Formula & Space group & System & Theory & Remark & Result \\
\hline
ScNb4Ge3 & I4/mcm & - & r2SCAN & the magnetic order is undecided & net moment 0.04 μB/atom \\
Sc$_2$S$_3$ & P$\bar{1}$ & - & r2SCAN & - & shear modulus 41 GPa; Young's modulus 103 GPa \\
GaAs$_2$O$_6$ & P6$_3$ & - & r2SCAN & - & density 4.54 g/cm³; energy above competing phases 1 meV/atom; cohesive energy 4.36 eV/atom \\
AuFeSe$_2$ & Pna2$_1$ & - & r2SCAN & - & net moment 0.00 μB/atom \\
Mn$_5$B$_2$As & I4/mcm & - & r2SCAN & - & volume 10.6 Å³/atom \\
Zr$_2$Cr$_2$SiO$_{12}$ & Pbcn & - & HSE06 & - & computed least direct gap 3.22 eV \\
Cr$_2$Ca$_3$Sr$_2$O$_7$ & Immm & - & HSE06 & - & computed band gap 2.58 eV \\
BaCs$_2$SiO$_4$ & C2/m & - & r2SCAN & - & density 4.96 g/cm³; cohesive energy 5.07 eV/atom \\
B$_7$AsP$_6$ & C2 & - & r2SCAN & - & net moment 0.00 μB/atom \\
Ru$_4$Sr$_3$O$_{16}$ & P$\bar{4}$ & - & r2SCAN & - & shear modulus 19 GPa; Young's modulus 48 GPa \\
W$_6$OBr$_3$Cl$_7$ & R32 & - & r2SCAN+rVV10 & - & net moment 0.00 μB/atom \\
NiMg$_7$Bi$_2$O$_{11}$ & Aem2 & - & r2SCAN+U & - & bulk modulus 113 GPa \\
YDy$_3$N$_4$ & P6$_3$/mmc & - & r2SCAN & - & density 7.69 g/cm³; energy above competing phases 105 meV/atom \\
CdSb$_2$ & I4$_1$22 & - & r2SCAN+rVV10 & - & energy of formation -0.04 eV/atom \\
Cu5Si & P-62m & - & r2SCAN & - & mean energy of a set of vacancies 0.82 eV \\
Ti$_9$GeO$_{20}$ & I$\bar{4}$ & - & r2SCAN+U & - & bulk modulus 197 GPa \\
In$_7$As$_5$Te$_3$ & Cc & - & r2SCAN+rVV10 & - & shear modulus 22 GPa; Young's modulus 57 GPa \\
inverse spinel Ga$_2$MnO$_4$ & P4$_1$22 & (110) surface & r2SCAN+U & - & surface energy 1.21 J/m2 \\
Y$_2$SeS$_2$ & Immm & (011) surface & r2SCAN+rVV10 & - & surface energy 0.55 J/m2 \\
TiTl$_2$O$_3$ & P2$_1$/m & (110) surface & r2SCAN & - & surface energy 0.18 J/m2 \\
Ta$_4$MnAg$_5$Cs$_{10}$Te$_{20}$ & Fddd & - & r2SCAN+rVV10 & - & bulk modulus 16 GPa \\
Al$_{35}$Si$_2$P$_{35}$ & P3m1 & - & r2SCAN & - & shear modulus 50 GPa; Young's modulus 127 GPa \\
Ni$_4$ScSi & Cmmm & (100) surface, NSP calculation & r2SCAN & - & work function 4.33 eV \\
Sc$_7$O$_6$N$_2$ & Fm$\bar{3}$m & - & r2SCAN & - & energy of formation -3.15 eV/atom \\